DFT results

ScGaO3 [Pna2_1, no. 33] was studied in an optimally tuned hybrid (PBE-based, with a spin-orbit correction), where its offset of the lowest direct gap above the band gap, calculated with the optimally tuned hybrid equals 0.00 eV.
Sc2Zr5O13 [R3, no. 146] was studied in an optimally tuned hybrid (PBE-based, with a spin-orbit correction), where its offset of the lowest direct gap above the band gap, calculated with the optimally tuned hybrid equals 0.11 eV.
Al5As3Se3 [Cm, no. 8] was studied in an optimally tuned hybrid (PBE-based, with a spin-orbit correction), where its offset of the lowest direct gap above the band gap, calculated with the optimally tuned hybrid equals 0.12 eV.
MgHgS2 [P-4m2, no. 115] was studied in an optimally tuned hybrid (PBE-based, with a spin-orbit correction), where its offset of the lowest direct gap above the band gap, calculated with the optimally tuned hybrid equals 0.00 eV.
pyrite platinum diphosphide was studied in an optimally tuned hybrid (PBE-based, with a spin-orbit correction), where its offset of the lowest direct gap above the band gap, calculated with the optimally tuned hybrid equals 0.48 eV.
Within an optimally tuned hybrid (PBE-based, with a spin-orbit correction), Cu3PSe3S [Cm, no. 8] is found to have an offset of the lowest direct gap above the band gap, calculated with the optimally tuned hybrid of 0.11 eV.
zincospiroffite (Zn2Te3O8) was studied in an optimally tuned hybrid (PBE-based, with a spin-orbit correction), where its offset of the lowest direct gap above the band gap, calculated with the optimally tuned hybrid equals 0.00 eV.
CuZn2InSe4 [I-42m, no. 121] was studied in an optimally tuned hybrid (PBE-based, with a spin-orbit correction), where its offset of the lowest direct gap above the band gap, calculated with the optimally tuned hybrid equals 0.00 eV.
Within an optimally tuned hybrid (PBE-based, with a spin-orbit correction), BaMg2Cl6 [P-31m, no. 162] is found to have an offset of the lowest direct gap above the band gap, calculated with the optimally tuned hybrid of 0.00 eV.
MgCdO2 [R-3m, no. 166] was studied in an optimally tuned hybrid (PBE-based, with a spin-orbit correction), where its offset of the lowest direct gap above the band gap, calculated with the optimally tuned hybrid equals 0.49 eV.
weberite-type Y3TaO7 [C222_1, no. 20] was studied in an optimally tuned hybrid (PBE-based, with a spin-orbit correction), where its offset of the lowest direct gap above the band gap, calculated with the optimally tuned hybrid equals 0.24 eV.
Mg2Ga2Te2Se3 [P-3m1] was studied in an optimally tuned hybrid (PBE-based, with a spin-orbit correction), where its offset of the lowest direct gap above the band gap, calculated with the optimally tuned hybrid equals 0.43 eV.
silver tetrathioarsenate [Pmn2_1, no. 31] was studied in an optimally tuned hybrid (PBE-based, with a spin-orbit correction), where its offset of the lowest direct gap above the band gap, calculated with the optimally tuned hybrid equals 0.03 eV.
Sr3Ga3N5 [P-1] was studied in an optimally tuned hybrid (PBE-based, with a spin-orbit correction), where its offset of the lowest direct gap above the band gap, calculated with the optimally tuned hybrid equals 0.00 eV.
Within an optimally tuned hybrid (PBE-based, with a spin-orbit correction), 2H delafossite silver aluminium oxide is found to have an offset of the lowest direct gap above the band gap, calculated with the optimally tuned hybrid of 1.21 eV.
Mg2GaSbN4 [Pmn2_1, no. 31] was studied in an optimally tuned hybrid (PBE-based, with a spin-orbit correction), where its offset of the lowest direct gap above the band gap, calculated with the optimally tuned hybrid equals 0.00 eV.
Sr6HfSe8 [Fm-3m, no. 225] was studied in an optimally tuned hybrid (PBE-based, with a spin-orbit correction), where its offset of the lowest direct gap above the band gap, calculated with the optimally tuned hybrid equals 0.00 eV.
Sn(OH)Br [C2/m] was studied in an optimally tuned hybrid (PBE-based, with a spin-orbit correction), where its offset of the lowest direct gap above the band gap, calculated with the optimally tuned hybrid equals 0.03 eV.
Within an optimally tuned hybrid (PBE-based, with a spin-orbit correction), GaF3 [R-3c] is found to have an offset of the lowest direct gap above the band gap, calculated with the optimally tuned hybrid of 0.03 eV.
terbium oxide selenide [P-3m1, no. 164] was studied in an optimally tuned hybrid (PBE-based) (remark: 4f levels left out), where its offset of the lowest direct gap above the band gap, calculated with the optimally tuned hybrid equals 0.23 eV, its tuned short-range exact-exchange mixing parameter equals 36.2 % and its spread of the WF selected for tuning equals 2.47 Å².
BaCuScSe3 [Cmcm, no. 63] was studied in an optimally tuned hybrid (PBE-based, with a spin-orbit correction), where its offset of the lowest direct gap above the band gap, calculated with the optimally tuned hybrid equals 0.32 eV.
Within an optimally tuned hybrid (PBE-based, with a spin-orbit correction), wurtzite magnesium telluride is found to have an offset of the lowest direct gap above the band gap, calculated with the optimally tuned hybrid of 0.00 eV.
βII-trilithium vanadate was studied in an optimally tuned hybrid (PBE-based), where its offset of the lowest direct gap above the band gap, calculated with the optimally tuned hybrid equals 0.06 eV, its tuned short-range exact-exchange mixing parameter equals 25.9 % and its spread of the WF selected for tuning equals 0.99 Å².
Within an optimally tuned hybrid (PBE-based, with a spin-orbit correction), zinc-blende ZnS is found to have an offset of the lowest direct gap above the band gap, calculated with the optimally tuned hybrid of 0.00 eV.